We ran DFT-HSE06 on Mo_Mg in MgVO₃ (Cmcm) (dopant: Mo, 16.7%) (remark: doubtful) and found that its calculated largest eigenvalue gap in the neighborhood of the Fermi level is 1.187 eV.
When Va_Al⁰ (site 2 of 3) in Fe₄CoAl₅ (P4/mmm) (relative to the pure elements, supercell of 40 atoms) is calculated with SevenNet-l3i5 (machine-learned potential), the E_form is 3.23 eV.
When MoRu4Co (P-6m2) is calculated with PET-OMat-S (machine-learned potential), the shear modulus (VRH average) is 128.2 GPa, the VRH-averaged elastic modulus E is 329.5 GPa, the C11 is 420.7 GPa, the C12 is 178.4 GPa, the C13 is 155.3 GPa and the C33 is 479.0 GPa.
When a sheet of InGaSe2 (P3m1) (2 layers) is calculated with rev-vdW-DF2, the electron effective mass is 0.14 mₑ.